| Compound | Space group | Method | Calculated density [g/cc] | Formation energy with respect to competing phases [meV per atom] |
|---|---|---|---|---|
| BaDy2NiO5 | Immm | r2SCAN+U | 8.13 | 6 |